ScTi3Ni3Pt9 in P4/mmm, neutral Ni vacancy by r2SCAN -> change in net spin moment caused by a single vacancy 0.00 μB
Y$_{2}$O$_{3}$ in P4$_{2}$/nmc by r2SCAN -> ρ$_{calc}$ 4.88 g/cm³, E$_{compound}$ − E$_{competing}$ phases 162 meV atom⁻¹, E$_{coh}$ per atom 7.06 eV per atom; vs lab value: Y2O3 (Ia-3): density = 5.01 g/cm³ (298 K); Y2O3 (cubic, Ia-3): cohesive energy = 7.2726 eV per atom (0 K)
LuTe2 in P-3m1 by vdW-DF-cx -> mean atomic volume 31.1 Å3/atom
(110)-oriented SnHgAg2Te2S2 surface in C2, monoclinic by r2SCAN+rVV10 -> surface energy γ 0.40 J/m2